{"compound": "monoclinic CoCu3Al5", "space_group": "No. 10", "method": "DFT-PBEsol", "shortest distance from Al to its first shell of neighbours [Å]": 2.331, "longest distance from Al to its first shell of neighbours [Å]": 2.938}
{"compound": "Ga4Al2PAs5", "space_group": "Cm", "method": "DFT-PBEsol", "shortest distance from Al to its first shell of neighbours [Å]": 2.380, "longest distance from Al to its first shell of neighbours [Å]": 2.454}
{"compound": "monoclinic ordered Ga0.75Al0.25N", "space_group": "No. 6", "method": "DFT-PBE", "shortest distance from Al to its first shell of neighbours [Å]": 1.906, "longest distance from Al to its first shell of neighbours [Å]": 1.918}
{"compound": "monoclinic scandium aluminate", "space_group": "No. 12", "method": "DFT-PBE", "shortest distance from Al to its first shell of neighbours [Å]": 1.810, "longest distance from Al to its first shell of neighbours [Å]": 2.139}
{"compound": "monoclinic La2GaAlO6", "space_group": "No. 12", "method": "DFT (LDA)", "shortest distance from Al to its first shell of neighbours [Å]": 1.884, "longest distance from Al to its first shell of neighbours [Å]": 1.885}
{"compound": "monoclinic Al8Te2Se3S3", "space_group": "No. 8", "method": "r2SCAN+D3(BJ)", "shortest distance from Al to its first shell of neighbours [Å]": 2.346, "longest distance from Al to its first shell of neighbours [Å]": 2.623}
{"compound": "monoclinic Sc4InAl3N8", "space_group": "No. 12", "method": "DFT-PBE", "shortest distance from Al to its first shell of neighbours [Å]": 2.060, "longest distance from Al to its first shell of neighbours [Å]": 2.310}
{"compound": "Ni3Al4", "space_group": "C2/m", "method": "DFT-PBEsol", "shortest distance from Al to its first shell of neighbours [Å]": 2.375, "longest distance from Al to its first shell of neighbours [Å]": 2.491}
{"compound": "monoclinic InAlNSb", "space_group": "No. 8", "system": "+2% biaxial strain parallel to (010)", "method": "DFT-PBEsol", "remark": "doubtful: the k-mesh, or the interpolation on it, may be too coarse", "shortest distance from Al to its first shell of neighbours [Å]": 1.846, "strain normal to the (010) plane [%]": -1.378}
{"compound": "monoclinic LaCu2AlO4", "space_group": "No. 12", "method": "DFT-PBEsol", "shortest distance from Al to its first shell of neighbours [Å]": 1.862, "longest distance from Al to its first shell of neighbours [Å]": 2.059}
{"compound": "InAl3P2As2", "space_group": "Pm", "method": "DFT-PBE", "shortest distance from Al to its first shell of neighbours [Å]": 2.425, "longest distance from Al to its first shell of neighbours [Å]": 2.495}
{"compound": "monoclinic ordered In0.5Al1.5O3", "space_group": "No. 8", "method": "DFT-PBEsol", "shortest distance from Al to its first shell of neighbours [Å]": 1.754, "longest distance from Al to its first shell of neighbours [Å]": 2.058}
{"compound": "monoclinic YInGa2Al2P6", "space_group": "No. 8", "method": "DFT-PBEsol", "shortest distance from Al to its first shell of neighbours [Å]": 2.337, "longest distance from Al to its first shell of neighbours [Å]": 2.469}
{"compound": "monoclinic ordered Ga0.125Al0.875N", "space_group": "No. 8", "method": "DFT-PBEsol", "shortest distance from Al to its first shell of neighbours [Å]": 1.883, "longest distance from Al to its first shell of neighbours [Å]": 1.910}
{"compound": "β-GaAlO3", "space_group": "C2/m", "method": "DFT-PBE", "shortest distance from Al to its first shell of neighbours [Å]": 1.776, "longest distance from Al to its first shell of neighbours [Å]": 1.814}
{"compound": "monoclinic ScCu2AlO4", "space_group": "No. 12", "method": "DFT-PBEsol", "shortest distance from Al to its first shell of neighbours [Å]": 1.903, "longest distance from Al to its first shell of neighbours [Å]": 1.962}
{"compound": "monoclinic Zn2Al5", "space_group": "No. 12", "method": "DFT-r2SCAN", "shortest distance from Al to its first shell of neighbours [Å]": 2.782, "longest distance from Al to its first shell of neighbours [Å]": 2.843}
{"compound": "monoclinic ordered Ga0.5Al0.5As", "space_group": "No. 8", "method": "DFT-PBEsol", "shortest distance from Al to its first shell of neighbours [Å]": 2.459, "longest distance from Al to its first shell of neighbours [Å]": 2.461}
{"compound": "monoclinic Al2ScInN4", "space_group": "No. 10", "method": "DFT-r2SCAN", "shortest distance from Al to its first shell of neighbours [Å]": 2.069, "longest distance from Al to its first shell of neighbours [Å]": 2.110}
{"compound": "monoclinic Ga5AlN6", "space_group": "No. 8", "method": "DFT-PBEsol", "shortest distance from Al to its first shell of neighbours [Å]": 1.892, "longest distance from Al to its first shell of neighbours [Å]": 1.904}
{"compound": "monoclinic ordered Sc0.6Al0.4N", "space_group": "No. 12", "method": "DFT-PBEsol", "shortest distance from Al to its first shell of neighbours [Å]": 2.077, "longest distance from Al to its first shell of neighbours [Å]": 2.173}
{"compound": "monoclinic AlB3N4", "space_group": "No. 6", "method": "rev-vdW-DF2", "shortest distance from Al to its first shell of neighbours [Å]": 1.821, "longest distance from Al to its first shell of neighbours [Å]": 1.959}
{"compound": "In2GaAlAs4", "space_group": "Pm", "method": "DFT-PBE", "shortest distance from Al to its first shell of neighbours [Å]": 2.484, "longest distance from Al to its first shell of neighbours [Å]": 2.539}
{"compound": "Pt2Al9", "space_group": "P21/c", "method": "DFT-PBEsol", "shortest distance from Al to its first shell of neighbours [Å]": 2.512, "longest distance from Al to its first shell of neighbours [Å]": 3.193}